an isolated pair of neutral O and Re atoms (lowest electronic state found) was studied in scalar-relativistic r2SCAN, where its energy of the next electron configuration found above the lowest (0.9 Å apart) equals 0.85 eV, its energy of the next electron configuration found above the lowest (1 Å apart) equals 0.03 eV, its energy of the next electron configuration found above the lowest (1.1 Å apart) equals 0.64 eV, its energy of the next electron configuration found above the lowest (1.4 Å apart) equals 0.91 eV and its energy of the next electron configuration found above the lowest (1.5 Å apart) equals 0.44 eV.

the aqueous conversion of [Fe(C4H3O6)(H2O)3] (octahedral, sextet, ligand bound by 1 alcohol O and 2 carboxyl O, protonated at alcohol O) to [Fe(C4H4O6)(OH)(H2O)4] (octahedral, sextet, ligand bound by 1 carboxyl O, protonated at alcohol O ×2) (balanced by liquid water; ligand, in any protonation state: L-tartrate) was studied in PBE0-D3(BJ)/SMD//B3LYP-D4 with no outer waters (remark: not checked against measurements), where its standard Gibbs energy change at 25 °C equals 30.6 kJ/mol.

cyclo[CCCHCHCH] adsorbed on Si-terminated C49-TiSi2(021) (axes a < c < b) was studied in rev-vdW-DF2 (remark: this method missed its lab check), where its formation energy (against CH4(g) and H2(g)) equals 5.46 eV.

Within optB88-vdW//r2SCAN+rVV10, the reaction [C4H9S]* + Hf(NMe2)4 → NMe2* + [C4H9S]Hf(NMe2)3 (Hf(NMe2)4 = tetrakis(dimethylamido)hafnium) at a full inhibitor layer of butanethiol (bound by BuSH → C4H9S* + ½ H2; 5.6 per nm²), less one molecule per cell, on bare Cu(110) (1.08 nm² cell) (remark: not checked against measurements; a surface atom is drawn up, over an unknown barrier) is found to have a reaction energy (from the separated reactants to the separated products) of 1.92 eV.

the aqueous oxidation of the Si-Si bond of SiH2(OH)-SiH2CH3 (a cluster model of carbon-doped silicon) by HO2⁻ (3 further explicit waters, etchant at 1 mol/L, multistep oxidation) was studied in PBE0-D3(BJ)/SMD//B3LYP-D4 (remark: this method missed its lab check), where its Gibbs energy barrier at 25 °C (largest rise from the reactants or any minimum reached first) equals 38.2 kJ/mol and its log10 of the Eyring rate per bond in s⁻¹ (25 °C, 1 mol/L of etchant) equals 6.1.

Cu interstitial in a-Ta50C25N25 (relaxed from the largest voids, mean over sites) was studied in DFT (r2SCAN) (remark: this method missed its lab check; a learned potential made the glass; single hops understate the barrier to diffusion), where its barrier of the easiest single hop equals 1.47 eV and its solution energy at the easiest hop's saddle (against bulk Cu) equals 2.17 eV.

Within RPBE on rescaled rev-vdW-DF2 geometries, N in a subsurface interstitial site of stepped Ir(211) (1.4 N atoms/nm², most stable site 2.15 to 4.3 Å deep) (remark: the same calculation in rev-vdW-DF2 missed its lab check on pure metals) is found to have an absorption energy (N taken from gaseous NH3 minus 3/2 H2, negative if exothermic) of 3.87 eV and an energy relative to N on the surface of 3.39 eV.

The complex formed by a vacancy on the Si sublattice and a H interstitial in β-N4Si3 (charge -3, Cs symmetry, atom: the defect's H, with 1 N as neighbours) was studied in DFT (r2SCAN), where its single-atom (Einstein) wavenumber (stiffest axis, with all other atoms held) equals 3160 cm-1, its single-atom (Einstein) wavenumber (middle axis, with all other atoms held) equals 1100 cm-1 and its single-atom (Einstein) wavenumber (softest axis, with all other atoms held) equals 637 cm-1.

Within ωB97M-V//ωB97X-D3(BJ), the gas-phase dissociation AlMe2(tBu)⁺ → AlMe(tBu) + CH3⁺ (remark: not checked against measurements) is found to have a dissociation energy at 0 K of 5.70 eV.

Within transition-state theory on ωB97M(2)//PBE0-D3(BJ), the gas-phase reaction Ta(NtBu)(OiPr)3 → Ta(NtBu)H(OiPr)2 + Me2CO (remark: not checked against measurements; the saddle lies below the separated products) is found to have a log10 of the high-pressure rate constant in s⁻¹ (200 °C) of -7.1, a log10 of the high-pressure rate constant in s⁻¹ (300 °C) of -3.4 and a log10 of the high-pressure rate constant in s⁻¹ (400 °C) of -0.8.

Within rev-vdW-DF2, the surface step CHNH2(ads) → NH2(ads) + CH(ads) on CsCl-structured RuSi(110) with mixed Ru/Si termination (remark: this method missed its lab check) is found to have an activation barrier from the adsorbed reactant of 1.35 eV.

Within HSE06 on r2SCAN geometries, a Zn atom (bonded to 4 O; 3.15 Å from the defect) at an O vacancy holding one H (charge +1; as H on metal; the missing O was bonded to 1 In and 3 Zn; nearest metals Zn at 1.9 Å, In at 1.9 Å, Zn at 2.0 Å, Zn at 3.1 Å and Zn at 3.2 Å) in low-density amorphous InGaZnO4 (4.75 g/cm³) (remark: such values missed their lab check; a learned potential made the glass) is found to have a quadrupole coupling C_Q of ⁶⁷Zn of -8.4 MHz.

the net reaction MoO2F2(gas) + 3 H2(gas) → Mo(solid) + 2 H2O(gas) + 2 HF(gas) was studied in rev-vdW-DF2 (remark: this method missed its lab check, putting depositions too far uphill), where its electronic reaction energy equals 0.43 eV, its reaction free energy with each gas at 1 bar (200 °C) equals 0.76 eV, its reaction free energy with each gas at 1 bar (300 °C) equals 0.73 eV and its reaction free energy with each gas at 1 bar (400 °C) equals 0.70 eV.

a (001)-cut slab of θ-Al2O3 (C2/m) with 7 cationic layers and vacuum on both sides (indexed on a 11.8 × 2.9 × 5.6 Å cell, bare) was studied in r2SCAN+rVV10 (remark: this method missed its lab check), where its change from the bulk in the spacing between cation layers 1 and 2 (counted from the face with the higher vacuum level) equals 1.1 %, its change from the bulk in the spacing between cation layers 2 and 3 (counted from the face with the higher vacuum level) equals 1.9 %, its change from the bulk in the spacing between cation layers 3 and 4 (counted from the face with the higher vacuum level) equals -0.2 %, its change from the bulk in the spacing between cation layers 4 and 5 (counted from the face with the higher vacuum level) equals -0.1 %, its change from the bulk in the spacing between cation layers 5 and 6 (counted from the face with the higher vacuum level) equals -1.1 % and its change from the bulk in the spacing between cation layers 6 and 7 (counted from the face with the higher vacuum level) equals 0.0 %.

a 5-atom Pd cluster on bare WC(0001), ending in W (lowest form found, unreacted with the surface) was studied in r2SCAN+rVV10 (remark: this method missed its lab check; a larger cell may hold a lower, longer shape; this method wrongly makes the bulk metal magnetic), where its energy per atom relative to the bulk metal equals -0.57 eV.

the reaction CH3CCH2* → CH2CCH2* + H* on N-terminated ε-TaN(10-11) was studied in optB88-vdW//rev-vdW-DF2 (remark: not checked against measurements), where its reaction energy (each species adsorbed separately) equals -0.86 eV.